First-principles data

InGaAlSb2As (space group Cc) by LDA → formation energy referenced to the Cc phases of InGaAlAs3 and InGaAlSb3 6.349 meV atom⁻¹